Simulation summary

Formula, Space group, Method, ρ [g cm⁻³], ΔE vs. competing phases [meV atom⁻¹], Cohesive energy [eV/atom], expt.
alpha-Si₃N₄, P31c, r2SCAN, 3.19, -497, 6.02, "density = 3.19 g/cm³ (α), cohesive energy = 3993.2 kJ/mol (α)"